Computed values

With r²SCAN, we obtain for Mg₁₃Rh [C2/m] a reflectivity for light of wavelength 450 nm of 80 %, a reflectivity for light of wavelength 550 nm of 80 %, a reflectivity for light of wavelength 633 nm of 80 % and a reflectivity for light of wavelength 650 nm of 80 %.
With r²SCAN, we obtain for La₄Ru₂Zn [R3̄m] a reflectivity for light of wavelength 450 nm of 53 %, a reflectivity for light of wavelength 550 nm of 49 %, a reflectivity for light of wavelength 633 nm of 49 % and a reflectivity for light of wavelength 650 nm of 49 %.
With r²SCAN, we obtain for MgPtSi [Pnma] a reflectivity for light of wavelength 450 nm of 40 %, a reflectivity for light of wavelength 550 nm of 56 %, a reflectivity for light of wavelength 633 nm of 62 % and a reflectivity for light of wavelength 650 nm of 61 %.
Calculations on Pt₂ZnGa₄ [R3̄m] with r²SCAN yield a reflectivity for light of wavelength 450 nm of 49 %, a reflectivity for light of wavelength 550 nm of 57 %, a reflectivity for light of wavelength 633 nm of 69 % and a reflectivity for light of wavelength 650 nm of 70 %.